Simulation summary

Compound & Space group & Case & Functional & Remark & Result \\
\hline
elemental silicon & Fd-3m & V_Si at the interstitial-type Frank partial, Burgers vector 1/3⟨111⟩, line along ⟨110⟩, fault plane (111), core structure: 5/7 ring, with every atom fourfold, one defect per 15.4 Å of line & r2SCAN & - & V_rel in bulk (charge state 0) -21.2 Å3 \\
zircon (ZrSiO₄) & - & F_O–Hᵢ complex, in its lowest form at each charge & DD-r2SCAN & the pair may not be bound; not checked against measurements & relaxation volume ΔV_rel of the +2 charge state, Fermi energy at the valence band edge 4.1 Å3; trace of the relaxation volume tensor for q = +2, E_F at the CBM 12.7 Å3; linear strain dependence of the formation energy under in-plane biaxial tension on (001), defect charge +2, Fermi level pinned at the valence band edge -79 meV/%; rate of change of the formation energy with uniaxial-stress tensile strain along [100], q = +2, Fermi energy at the valence band edge, lowest value over orientations -116 meV/%; max ∂E_form/∂ε for [100] uniaxial stress, tension positive, maximum taken over orientations, charge state q = +2, ε_F = VBM 41 meV/% \\
MnP-type nickel monosilicide & - & Mn_Ni–V_Ni complex, in the lowest form on its migration path & RPBE & a rival form or path lies close; not checked against measurements & relaxation volume -3.5 Å3 \\
hafnium(IV) oxide & Pca2₁ & point defect Ruᵢ, in the lowest form on its migration path & PBEsol & a rival form or path lies close; not checked against measurements & relaxation volume ΔV_rel of the +1 charge state, Fermi energy at the valence band edge 15.2 Å3; trace of the relaxation volume tensor for q = +1, E_F at the CBM 17.0 Å3 \\
Au & Fm-3m & vacancy of Au & r2SCAN & the same calculation in PBEsol missed its lab check & relaxation volume -6.9 Å3; slope of the defect formation energy versus biaxial strain in the (111) plane (tensile positive) 36 meV/%; strain coefficient of the formation energy for uniaxial stress along [100], tension positive 4 meV/% \\
ditantalum silicide & I4/mcm & point defect Taᵢ, in an open site, not as a dumbbell, lowest such form found & r2SCAN & - & point-defect relaxation volume from a 96-site supercell calculation 26.3 Å3; QTAIM charge of the Ta interstitial atom 0.12 e \\
Rh & Fm-3m & Ga on Rh's site next to a vacancy of Rh, in the lowest form on its migration path & r2SCAN & the same calculation in PBEsol missed its lab check & relaxation volume -4.5 Å3 \\
4H-SiC & P63mc & interstitial O, in its lowest form at each charge & r2SCAN & not checked against measurements & relaxation volume ΔV_rel of the -2 charge state, Fermi energy at the valence band edge 10.3 Å3; trace of the relaxation volume tensor for q = -2, E_F at the CBM 9.5 Å3; linear strain dependence of the formation energy under in-plane biaxial tension on (001), defect charge -2, Fermi level pinned at the valence band edge -178 meV/%; dE^f/dε under [100] uniaxial tension, charge state -2, E_F = E_V -71 meV/% \\
diamond (carbon) & - & point defect Cl_C, in its lowest form at each charge & r2SCAN & the spin is unsure & relaxation volume ΔV_rel of the +1 charge state, Fermi energy at the valence band edge 11.4 Å3; trace of the relaxation volume tensor for q = +1, E_F at the CBM 12.3 Å3; (dE_f/dε_∥)_min over orientations, (001) biaxial strain, tension positive, q = +1, E_F = E_VBM -604 meV/%; maximum dE_f/dε over defect orientations for biaxial tensile strain in the (001) plane, q = +1, E_F at the VBM -515 meV/%; rate of change of the formation energy with uniaxial-stress tensile strain along [110], q = +1, Fermi energy at the valence band edge, lowest value over orientations -331 meV/%; max ∂E_form/∂ε for [110] uniaxial stress, tension positive, maximum taken over orientations, charge state q = +1, ε_F = VBM -177 meV/% \\
bixbyite yttrium sesquioxide & - & point defect Sn_Y, in its lowest form at each charge & DD-r2SCAN & not checked against measurements & relaxation volume ΔV_rel of the -1 charge state, Fermi energy at the valence band edge 6.5 Å3; trace of the relaxation volume tensor for q = -1, E_F at the CBM 1.8 Å3; linear strain dependence of the formation energy under in-plane biaxial tension on (001), defect charge -1, Fermi level pinned at the valence band edge -64 meV/%; rate of change of the formation energy with uniaxial-stress tensile strain along [110], q = -1, Fermi energy at the valence band edge, lowest value over orientations -28 meV/%; max ∂E_form/∂ε for [110] uniaxial stress, tension positive, maximum taken over orientations, charge state q = -1, ε_F = VBM -24 meV/% \\
zincite (zinc monoxide) & - & point defect Beᵢ, in the lowest form on its migration path & HSE06 & not checked against measurements & relaxation volume ΔV_rel of the +2 charge state, Fermi energy at the valence band edge 13.7 Å3; trace of the relaxation volume tensor for q = +2, E_F at the CBM 18.9 Å3 \\
zinc-blende Si₀.₅Ge₀.₅ & F-43m & Fᵢ–Hᵢ complex, an ordered alloy, in its lowest form at each charge & DD-r2SCAN & not checked against measurements & relaxation volume in charge state 0 17.3 Å3; biaxial strain coefficient of the formation energy, (001) plane, tensile strain positive, charge state q = 0 -122 meV/%; dE_f/dε for uniaxial stress ∥ [110] (ε > 0 in tension, q = 0, min. over orientations) -68 meV/%; strain sensitivity of the defect formation energy under [110] uniaxial tensile stress, signed maximum over orientations (q = 0) -49 meV/% \\
wurtzite gallium mononitride & P6₃mc & point defect Liᵢ, in the lowest form on its migration path & HSE06 & not checked against measurements & relaxation volume ΔV_rel of the +1 charge state, Fermi energy at the valence band edge 5.0 Å3; trace of the relaxation volume tensor for q = +1, E_F at the CBM 11.1 Å3 \\
khatyrkite (copper dialuminide) & - & point defect Re_Al & PBEsol & not checked against measurements & relaxation volume -5.5 Å3; slope of the defect formation energy versus biaxial strain in the (001) plane (tensile positive) -12 meV/%; strain coefficient of the formation energy for uniaxial stress along [100], tension positive -4 meV/% \\
α-aluminum(III) oxide & R-3c & point defect Cu_Al, in its lowest form at each charge & DD-r2SCAN & not checked against measurements & relaxation volume ΔV_rel of the -1 charge state, Fermi energy at the valence band edge 5.1 Å3; trace of the relaxation volume tensor for q = -1, E_F at the CBM -2.9 Å3 \\
nickel & Fm-3m & interstitial Cl (Clᵢ) diffusion, ferromagnetic, at the highest saddle for diffusion in three dimensions, Cl next to 4 Ni & RPBE & rough, from a coarse k-mesh & relaxation volume 23.5 Å3 \\